At the r2SCAN+rVV10 level, Ba₂FeS₃ (Pnma) (T/K = 300) shows a cubic anharmonicity of the forces at classical thermal amplitudes as a percentage of the harmonic term of 20, a percentage contribution of four-phonon processes to the scattering of heat-carrying phonons of 5 and a 100 × κC/(κP + κC) of 5.
According to DFT (r2SCAN), CsIO₃ (Pmn2₁) (remark: signs depend on the cell's orientation) has a piezoelectric tensor component e15 of -0.48 C/m2, a piezoelectric tensor component e24 of -0.14 C/m2, a piezoelectric tensor component e31 of -0.38 C/m2, a piezoelectric tensor component e32 of -0.03 C/m2 and a piezoelectric tensor component e33 of -0.65 C/m2.
According to DFT (r2SCAN), double perovskite Ba₂ScSbO₆ (T/K = 300) has a κL of 8.9 W/(m K), a κL (isotopically pure) of 9.0 W/(m K), a κL at 100 nm grain size of 5.5 W/(m K), a thermal diffusivity of the lattice of 3.7 mm²/s, a CV of 2.42 MJ/(m³ K) and a heat-capacity-weighted anharmonic phonon linewidth as a percentage of frequency of 1.5.
At the DFT (r2SCAN) level, marcasite-type RuN₂ shows an average volume per atom of 9.0 Å³/atom.